Simulation summary

r2SCAN+rVV10 gives a homoepitaxial Au adatom on Au(111) under 3% biaxial tensile strain an adatom–Au bond length (shortest) at the lowest-barrier diffusion transition state of 2.62 Å, a height h at the TS of the most favorable hop, above the top atom of the clean surface of 1.85 Å, a q_Bader(TS), lowest-barrier hop of -0.11 e and an adatom spin moment magnitude (Hirshfeld) at the lowest-barrier hopping saddle point of 0.00 Bohr magnetons.